DFT results

Li6CSe in P-6m2, at 3 GPa; r²SCAN; density of states N(E) averaged over approximately EF ± 0.2 eV 0.086 states/eV per atom
face-centered cubic Ru; r²SCAN; density of states N(E) averaged over approximately EF ± 0.2 eV 1.058 states/eV per atom; average vF 6.940 10⁵ m/s
tin platinum telluride (Sn₂PtTe₆) in #164; PBE+D3(BJ) (remark: doubtful); density of states N(E) averaged over approximately EF ± 0.2 eV 0.498 states/eV per atom
palladium niobium sulfide (PdNb₂S₆), sheet, biaxially strained in plane by -2%; rev-vdW-DF2; density of states N(E) averaged over approximately EF ± 0.2 eV 0.160 states/eV per atom; energy difference ΔE with respect to the unstrained lattice 9.818 meV atom⁻¹; mean normal membrane stress (tension positive) -2.432 N/m
zirconium tantalum silicide (ZrTa₂Si₃) in #164; PBEsol; density of states N(E) averaged over approximately EF ± 0.2 eV 0.556 states/eV per atom
Ca₃Ga intermetallic in #225, at 2 gigapascals; r2SCAN+D4; density of states N(E) averaged over approximately EF ± 0.2 eV 0.688 states/eV per atom; average vF 3.680 10⁵ m/s
molybdenum tin sulfide (MoSn₂S₆) in #12, under biaxial strain of -3.6% in the (001) plane; rSCAN; density of states N(E) averaged over approximately EF ± 0.2 eV 0.278 states/eV per atom; spin polarisation of the electronic states near the Fermi level 37.64 %; largest local magnetic moment (spin contribution) 1.130 μB
fcc Ag; PBEsol; density of states N(E) averaged over approximately EF ± 0.2 eV 0.263 states/eV per atom; average vF 14.16 10⁵ m/s; Voigt–Reuss–Hill shear modulus 34.57 GPa; Young's modulus (Voigt–Reuss–Hill average) 94.62 GPa; C12 107.9 GPa; C44 52.84 GPa [experiment: shear modulus 30.3 GPa (fcc), Young's modulus 78 GPa, C12 93.4 GPa (single crystal, 293 K), C44 46 GPa (fcc, single crystal)]
AsNbSe2Te2 in P-6m2; PBE+D3(BJ); density of states N(E) averaged over approximately EF ± 0.2 eV 0.707 states/eV per atom
titanium tungsten oxide (TiWO₅) in #6; r²SCAN; density of states N(E) averaged over approximately EF ± 0.2 eV 0.049 states/eV per atom
vanadium niobium sulfide (VNbS₄), sheet; PBE; density of states N(E) averaged over approximately EF ± 0.2 eV 0.449 states/eV per atom; spin polarisation of the electronic states near the Fermi level -28.54 %; largest local magnetic moment (spin contribution) 1.033 μB
indium sulfide (InS) in #194, initial structure: wurtzite; LDA; density of states N(E) averaged over approximately EF ± 0.2 eV 0.476 states/eV per atom; average vF 5.798 10⁵ m/s
PtNi₂ intermetallic in #12; LDA; density of states N(E) averaged over approximately EF ± 0.2 eV 1.730 states/eV per atom; spin polarisation of the electronic states near the Fermi level -65.51 %; largest local magnetic moment (spin contribution) 0.716 μB
Fe in Fm-3m; RPBE; density of states N(E) averaged over approximately EF ± 0.2 eV 1.771 states/eV per atom; average vF 3.485 10⁵ m/s; ΔE vs. BCC 247.4 meV atom⁻¹
CoAl₃Cu₂ intermetallic in #99, at 1.5 gigapascals; PBE; density of states N(E) averaged over approximately EF ± 0.2 eV 0.474 states/eV per atom
LiGaTe2, sheet, on the lattice of InGaTe2; PBE+SOC; density of states N(E) averaged over approximately EF ± 0.2 eV 0.911 states/eV per atom
post-perovskite IrCaO₃, at 4 gigapascals; PBEsol (remark: doubtful); density of states N(E) averaged over approximately EF ± 0.2 eV 0.579 states/eV per atom; largest local magnetic moment (spin contribution) 0.237 μB
SnSeTe in #186, at 1 gigapascals; LAK; density of states N(E) averaged over approximately EF ± 0.2 eV 0.498 states/eV per atom
chromium gallium phosphide (Cr₃GaP) in #113; PBEsol; density of states N(E) averaged over approximately EF ± 0.2 eV 0.402 states/eV per atom
Pt3Cd3Sn2 in Pm; PBEsol; density of states N(E) averaged over approximately EF ± 0.2 eV 0.331 states/eV per atom
PtPdSeTe in #25; LDA (remark: doubtful); density of states N(E) averaged over approximately EF ± 0.2 eV 0.185 states/eV per atom
rhodium phosphide (RhP₄) in #71; r2SCAN+rVV10; density of states N(E) averaged over approximately EF ± 0.2 eV 0.286 states/eV per atom
Pt2Ge in P63/mmc, at 4.5 GPa; revPBE; density of states N(E) averaged over approximately EF ± 0.2 eV 0.575 states/eV per atom
nickel bismuth bromide (Ni₂BiBr) in #166, at 2 gigapascals; LDA; density of states N(E) averaged over approximately EF ± 0.2 eV 0.618 states/eV per atom; average vF 3.895 10⁵ m/s
Ag₂CuSn intermetallic in #25, +0.5% axial strain in the [001] direction; PBE; density of states N(E) averaged over approximately EF ± 0.2 eV 0.275 states/eV per atom
D022 Ni₃V; r²SCAN; density of states N(E) averaged over approximately EF ± 0.2 eV 0.603 states/eV per atom; average vF 2.940 10⁵ m/s
sodium lithium barium nitride (NaLiBa₆N₂) in #187; PW91; density of states N(E) averaged over approximately EF ± 0.2 eV 0.755 states/eV per atom
B27 TiSi; PBEsol; density of states N(E) averaged over approximately EF ± 0.2 eV 0.313 states/eV per atom
PbBi intermetallic in #123, under biaxial strain of -2% in the (110) plane; SCAN; density of states N(E) averaged over approximately EF ± 0.2 eV 0.504 states/eV per atom; average vF 11.07 10⁵ m/s
Sn₂CGe in #160, +1% axial strain in the [1-100] direction; LDA; density of states N(E) averaged over approximately EF ± 0.2 eV 0.166 states/eV per atom; average vF 4.331 10⁵ m/s; energy difference ΔE with respect to the unstrained lattice 0.582 meV atom⁻¹; uniaxial stress (tension positive) 0.871 GPa
titanium hafnium silicide (TiHf₂Si₆) in #21; r²SCAN; density of states N(E) averaged over approximately EF ± 0.2 eV 0.347 states/eV per atom
barium antimonide (Ba₂Sb) in #139; PBEsol; density of states N(E) averaged over approximately EF ± 0.2 eV 0.696 states/eV per atom; Voigt–Reuss–Hill shear modulus 15.82 GPa; Young's modulus (Voigt–Reuss–Hill average) 39.33 GPa; C11 42.68 GPa; C12 9.05 GPa; C13 16.49 GPa